Compound	System	Method	Remark	Energy of mixing from WMoTe4 and WMoSe4 as such sheets [meV/atom]
WMoTeSe3	sheet	vdW-DF-cx	doubtful: it includes the strain energy of another functional's geometry	9.939